LiCuSnO4 (C2/m) by r2SCAN meta-GGA => principal component of the electric field gradient at the lithium site -0.089 ×10²¹ V/m², Li-site field-gradient asymmetry parameter 0.72, absolute value of eQV_zz/h at the lithium nucleus 0.086 MHz, highest Li NQR frequency 0.047 MHz, principal component of the electric field gradient at the tin site -11.7 ×10²¹ V/m², Sn-site field-gradient asymmetry parameter 0.62
Cs2KFe(CN)6 (P21/c) by r2SCAN meta-GGA => principal component of the electric field gradient at the cesium site -3.07 ×10²¹ V/m², Cs-site field-gradient asymmetry parameter 0.93, absolute value of eQV_zz/h at the cesium nucleus 0.255 MHz, highest Cs NQR frequency 0.049 MHz, principal component of the electric field gradient at the potassium site -0.44 ×10²¹ V/m², K-site field-gradient asymmetry parameter 0.30
Br3 Hg1 V1 (P-1) by r2SCAN+U+rVV10 => principal component of the electric field gradient at the vanadium site -7.93 ×10²¹ V/m², V-site field-gradient asymmetry parameter 0.05, absolute value of eQV_zz/h at the vanadium nucleus 9.97 MHz, highest V NQR frequency 2.14 MHz
Ba6 Bi2 P1 S1 (P21/c) by r2SCAN+rVV10 => principal component of the electric field gradient at the bismuth site -12.1 ×10²¹ V/m², Bi-site field-gradient asymmetry parameter 0.47, absolute value of eQV_zz/h at the bismuth nucleus 123 MHz, highest Bi NQR frequency 20.2 MHz, principal component of the electric field gradient at the phosphorus site -1.39 ×10²¹ V/m², P-site field-gradient asymmetry parameter 0.91
Sn1 Ti1 V2 (P42/mmc) by r2SCAN meta-GGA => principal component of the electric field gradient at the titanium site 1.52 ×10²¹ V/m², Ti-site field-gradient asymmetry parameter 0.27, absolute value of eQV_zz/h at the titanium nucleus 9.08 MHz, highest Ti NQR frequency 1.93 MHz, principal component of the electric field gradient at the vanadium site -2.23 ×10²¹ V/m², V-site field-gradient asymmetry parameter 0.35
KHCO2 (Cmcm) by r2SCAN meta-GGA => principal component of the electric field gradient at the potassium site 0.51 ×10²¹ V/m², K-site field-gradient asymmetry parameter 0.12, absolute value of eQV_zz/h at the potassium nucleus 0.746 MHz, highest K NQR frequency 0.374 MHz, principal component of the electric field gradient at the hydrogen site 2.46 ×10²¹ V/m², H-site field-gradient asymmetry parameter 0.01
Ir1 Rh1 Sr6 (C2/m) by r2SCAN+rVV10 => principal component of the electric field gradient at the rhodium site 1.00 ×10²¹ V/m², Rh-site field-gradient asymmetry parameter 0.33
HfIn (C2/m) by r2SCAN meta-GGA => principal component of the electric field gradient at the hafnium site 12.5 ×10²¹ V/m², Hf-site field-gradient asymmetry parameter 1, absolute value of eQV_zz/h at the hafnium nucleus 1016 MHz, highest Hf NQR frequency 194 MHz, principal component of the electric field gradient at the indium site -16.2 ×10²¹ V/m², In-site field-gradient asymmetry parameter 0.31
La1 Np1 Rb2 Se4 (P2/m) by r2SCAN+rVV10 => principal component of the electric field gradient at the lanthanum site 4.63 ×10²¹ V/m², La-site field-gradient asymmetry parameter 0.17, absolute value of eQV_zz/h at the lanthanum nucleus 23.1 MHz, highest La NQR frequency 4.93 MHz
Al3 Ir1 Rh2 Zr3 (P-62m) by r2SCAN meta-GGA => principal component of the electric field gradient at the zirconium site 1.49 ×10²¹ V/m², Zr-site field-gradient asymmetry parameter 0.15, absolute value of eQV_zz/h at the zirconium nucleus 6.36 MHz, highest Zr NQR frequency 1.90 MHz, principal component of the electric field gradient at the rhodium site 16.6 ×10²¹ V/m², Rh-site field-gradient asymmetry parameter 0.00
Ga2 Si1 Ta5 (I4/mcm) by r2SCAN meta-GGA => principal component of the electric field gradient at the gallium site -4.45 ×10²¹ V/m², Ga-site field-gradient asymmetry parameter 0.90, absolute value of eQV_zz/h at the gallium nucleus 18.4 MHz, highest Ga NQR frequency 10.4 MHz, principal component of the electric field gradient at the silicon site 1.59 ×10²¹ V/m², Si-site field-gradient asymmetry parameter 0.00
Ge1 La2 Ni2 P1 (P-6m2) by r2SCAN meta-GGA => principal component of the electric field gradient at the lanthanum site -7.58 ×10²¹ V/m², La-site field-gradient asymmetry parameter 0.00, absolute value of eQV_zz/h at the lanthanum nucleus 37.8 MHz, highest La NQR frequency 8.10 MHz, principal component of the electric field gradient at the germanium site 1.24 ×10²¹ V/m², Ge-site field-gradient asymmetry parameter 0.00
Ag1 Cs1 F6 Ge1 (P312) by r2SCAN meta-GGA => principal component of the electric field gradient at the cesium site -4.98 ×10²¹ V/m², Cs-site field-gradient asymmetry parameter 0.00, absolute value of eQV_zz/h at the cesium nucleus 0.413 MHz, highest Cs NQR frequency 0.088 MHz, principal component of the electric field gradient at the silver site 6.55 ×10²¹ V/m², Ag-site field-gradient asymmetry parameter 0.00
Ag2 Am1 K1 Te4 (I4mm) by r2SCAN+rVV10 => principal component of the electric field gradient at the potassium site 0.31 ×10²¹ V/m², K-site field-gradient asymmetry parameter 0.00, absolute value of eQV_zz/h at the potassium nucleus 0.456 MHz, highest K NQR frequency 0.228 MHz, principal component of the electric field gradient at the silver site 3.47 ×10²¹ V/m², Ag-site field-gradient asymmetry parameter 0.94
As1 Se4 Sn2 (Cc) by r2SCAN+rVV10 => principal component of the electric field gradient at the arsenic site -9.63 ×10²¹ V/m², As-site field-gradient asymmetry parameter 0.11, absolute value of eQV_zz/h at the arsenic nucleus 72.4 MHz, highest As NQR frequency 36.3 MHz
Mo2 Ta1 V2 (R-3m) by r2SCAN meta-GGA => principal component of the electric field gradient at the tantalum site -1.59 ×10²¹ V/m², Ta-site field-gradient asymmetry parameter 0.00, absolute value of eQV_zz/h at the tantalum nucleus 122 MHz, highest Ta NQR frequency 26.2 MHz, principal component of the electric field gradient at the vanadium site 0.30 ×10²¹ V/m², V-site field-gradient asymmetry parameter 0.00